Simulation summary

DFT (r2SCAN) run on TaPd3 in Pm-3m, cubic finished: density of states within about 0.2 eV of the Fermi energy = 1.579 states/eV per atom, avg. Fermi velocity v_F = 2.141 10⁵ m/s
DFT (PBEsol) run on K2RbBiCl6 in Fm-3m finished: average electron effective mass = 0.66 m₀